DFT results

compound, system, method, remark, "transition-state destabilization relative to the clean surface, both energies referenced to the gas (positive = less stable) [eV]"
reaction AlH3(N(CH3)3)* → AlH2(N(CH3)3)* + H* on Al-terminated Al3Ti(110) precovered with 3.6 N(CH3)2 per nm², 1.4 nm² cell, r2SCAN+rVV10//rev-vdW-DF2, "the same calculation in rev-vdW-DF2 missed its lab check on clean surfaces' barriers; the layer rearranges into a higher form than its reference, and a lower one may exist; it binds differently on the clean surface", 1.34
surface step RuCl2(CO)3* + B* → RuCl(CO)3* + BCl* on an Ru(0001) slab carrying 23.9 preadsorbed B atoms per nm², 1.59 nm² cell, optB88-vdW//rev-vdW-DF2, "the same calculation in rev-vdW-DF2 missed its lab check on clean surfaces' barriers; the barrier may be too high, as the path starts above the reactants' lowest state; the surface itself rearranges; the layer rearranges into a higher form than its reference, and a lower one may exist; the search may have missed a lower arrangement of the layer; the clean surface's cell may differ in width", 3.20